Crystal	Symmetry	System	Functional	Remark	Result
isolated Hf⁰–Os⁰ atom pair	-	lowest-energy spin-unrestricted solution found	scalar-relativistic r²SCAN	spin-contaminated, so the true ground state's may differ	net number of unpaired spins at a separation of 1.5 Å 0.00
amorphous MoO3 with 4.1 OH per nm² (a model of molybdenum's native oxide)	-	reaction HfCl4 → HfCl3* + Cl*, 1.46 nm² cell, gas at 10 Pa	transition-state theory on r²SCAN+rVV10	this method missed its lab check on sticking probabilities; an upper limit; from a constrained structure, not a true saddle; one patch of a glass that a learned potential made; with estimated vibrations	log10 of the forward prefactor in s⁻¹ at 250 °C, with the adsorbed state as the initial state 12.6; common logarithm of the forward reaction rate coefficient (per second, from the adsorbed state) at 250 °C 9.0
amorphous 1:3:2 indium-gallium-zinc oxide	-	Ga atom (neighbours O at 1.78, 1.84 and 1.88 Å; nearest metal In at 3.11 Å; 1.77 Å from the defect) at an O vacancy (charge +1; the missing O was bonded to 2 Ga and 1 Zn; nearest metals Ga at 1.8 Å, Ga at 1.8 Å, Zn at 2.1 Å, Ga at 2.9 Å and Zn at 3.5 Å)	LAK on r²SCAN geometries	not checked against measurements; a learned potential made the glass; the isotropic part lacks core polarization; this form is never the stable one in HSE06	Ga-69 isotropic HFCC 456 MHz; smallest-magnitude principal value of the ⁶⁹Ga hyperfine tensor 411 MHz; intermediate-magnitude principal value of the ⁶⁹Ga hyperfine tensor 415 MHz; principal value of A(⁶⁹Ga) with the largest magnitude 543 MHz
amorphous 5:1:6 indium-gallium-zinc oxide	-	In atom (neighbours O at 2.00, 2.06, 2.09 and 2.13 Å; nearest metal Zn at 3.06 Å; 2.46 Å from the defect) at an O vacancy (charge +1; the missing O was bonded to 3 In and 1 Zn; nearest metals Zn at 1.8 Å, In at 2.3 Å, In at 2.5 Å, In at 2.8 Å and In at 2.9 Å)	r²SCAN	a learned potential made the glass; it may ionize in a larger cell; this form is never the stable one in HSE06	l = 0 component of the spin population in the atom's PAW augmentation sphere 0.004 electrons; on-site p spin magnetisation within the PAW radius 0.003 electrons; n_d↑ − n_d↓ in the atom's PAW sphere 0.002 electrons
alpha-Al2O3	R-3c, rhombohedral	interstitial H diffusion, path: the lowest for long-range travel, charge -1	HSE06	not checked against measurements	minimum eigenvalue of ΔP_ij = P_ij(saddle) − ⟨P_ij(ground state)⟩, averaged over orientations, P being the elastic dipole tensor (positive for expansion) -8.2 eV; ΔP_2 (ΔP_1 ≤ ΔP_2 ≤ ΔP_3), principal values of the saddle-point elastic dipole minus the orientation-averaged ground-state dipole, positive = expansive 8.1 eV; largest principal value of the saddle-point elastic dipole tensor relative to the orientationally averaged ground-state dipole tensor (positive for lattice expansion) 10.5 eV
low-cristobalite SiO2 (101) facet terminated by single silanols at 4.9/nm²	-	N atom (in C9H27N3Sn; bonded to H, 2 C and Sn) of reacted Sn(iPr)(NMe2)3 (turned into C9H27N3Sn (with H2 from the slab, on O)), adsorbed at an areal density of 0.61/nm²	PBEsol ΔSCF on r²SCAN+rVV10 geometries	its lab check passed, but had no case like this; other products may be lower	N 1s binding energy (referenced to the vacuum level of the adsorbate-free surface, calibrated to one measured line) 406.27 eV
V_O–2H complex near the interface of a-SiO2 on a-InGaZnO4	-	3.3 angstroms inside the InGaZnO4 (amorphous) from interface 1	r²SCAN	one site in one model; includes a wider rearrangement of the stack; a lower structure may be missing; the passivant doesn't stay bonded at the defect; an unsure charge correction; not checked against measurements	DFT reaction energy of passivation against H2 molecules, E_F at mid-gap in amorphous InGaZnO4 (negative values exothermic) -2.46 eV
hydroxylated monoclinic ZrO2(-111) with 4.5 bridging OH nm⁻²	-	full inhibitor layer of butylphosphonic acid (bound by BuPO3H2 + OH* → PC4H10O3* + H2O), surface cell area 1.33 nm², 4.5 molecules nm⁻²	optB88-vdW//r²SCAN+rVV10	r2SCAN+rVV10 missed its lab check on layers' densities and losses	mean per-molecule reaction energy (ΔE) -1.78 eV; reaction energy for refilling the vacancy left by the most weakly bound molecule -1.59 eV
gaseous TiCl4(OH2)	-	name: aquatetrachlorotitanium	B2GP-PLYP-D3(BJ)//ωB97X-D3(BJ)	not checked against measurements	ionisation energy (vertical) 11.03 eV; adiabatic ionisation energy 10.02 eV; electron affinity (vertical) 2.03 eV; AEA 2.64 eV; vertical detachment energy of the anion 3.12 eV
the gas-phase dissociative ionization e⁻ + SrH2 → SrH⁺ + H + 2 e⁻	-	-	PBE0-D3(BJ)//ωB97X-D3(BJ)	not checked against measurements	thermochemical onset at 0 K 7.56 eV
an adlayer of atomic H on Hf/N-terminated HfN(100)	-	1.03 nm² cell	rev-vdW-DF2	the program warned about an electronic state	eΦ at an adsorbate coverage of 17.5 per nm² 5.78 eV; Bader net charge per adsorbed species (mean) at 17.5/nm² -0.42 e; eΦ at an adsorbate coverage of 19.5 per nm² 6.24 eV; Bader net charge per adsorbed species (mean) at 19.5/nm² -0.42 e; eΦ at an adsorbate coverage of 23.4 per nm² 5.93 eV; Bader net charge per adsorbed species (mean) at 23.4/nm² -0.32 e
amorphous form of InGaZnO4	-	Ga atom (bonded to 5 O; 3.99 Å from the defect) at an O vacancy holding one H (charge -1; as H on metal; the missing O was bonded to 1 In, 1 Ga and 1 Zn; nearest metals In at 1.8 Å, Zn at 1.9 Å, Ga at 2.1 Å, In at 2.7 Å and In at 3.5 Å)	LAK on r²SCAN geometries	such values missed their lab check; a learned potential made the glass; it may ionize in a larger cell; metals trap two of the electrons, and in HSE06 such forms are almost never as stable as charge +1	gallium-71 quadrupolar coupling C_Q -25.9 MHz
gas-phase dissociative electron attachment e⁻ + GeMeBr2 → GeBr2⁻ + CH3	-	-	ωB97M-V//ωB97X-D3(BJ)	not checked against measurements	thermochemical onset at 0 K -0.33 eV
AlN(0001) with 75% of the top-layer Al atoms terminated by NH2 and 25% by NH3	-	etch step *Al + *NH2 + HF(g) → *Al-F + NH3(g) (HF turning NH2 into NH3), simulation cell of 1.00 nm²	transition-state theory on rev-vdW-DF2//r²SCAN+rVV10	not checked against measurements; a higher saddle may lie on the way; the polar slab has an unscreened field; the saddle covers only a later part of the step	log10 of the elementary-step rate per free surface site in s⁻¹ from the gas at p = 1 Torr and T = 25 °C -14.1; log10 of the elementary-step rate per free surface site in s⁻¹ from the gas at p = 1 Torr and T = 250 °C -7.4; log10 of the elementary-step rate per free surface site in s⁻¹ from the gas at p = 1 Torr and T = 600 °C -3.8; log10(k/s⁻¹) for barrier crossing from the start of the reaction path at 25 °C -16.4; log10(k/s⁻¹) for barrier crossing from the start of the reaction path at 250 °C -4.0; log10(k/s⁻¹) for barrier crossing from the start of the reaction path at 600 °C 2.6
aqueous cleavage of the Sn-O bond of Sn(OH)3-OIn(OH)2(H2O) (a cluster model of an oxide of In, Ga, Zn or Sn, such as IGZO or ITO) by H2O2 (keeping its O-O bond)	-	pathway with the entering group first bound to the metal, at 1 M etchant with 3 more explicit waters	PBE0-D3(BJ)/SMD//B3LYP-D4	this method missed its lab check; in ωB97M-V/SMD it lies below a neighboring minimum, so is no barrier from that side; includes the metal's uptake of water; the metal may hold too few waters; forms with a further bridge, which can be much lower, were left out	relative free energy of the second transition structure (H transfer) at 25 °C, with the sum of the isolated reactants set to zero -81.2 kJ mol⁻¹
decomposition of surface-bound CH3N(CH3)CHC(CH2)O to surface-bound CH3N(CH2)CHC(CH2)O and hydrogen adatom on Cu(111)	-	-	rev-vdW-DF2	this method missed its lab check	forward activation barrier from the adsorbed reactant 0.79 eV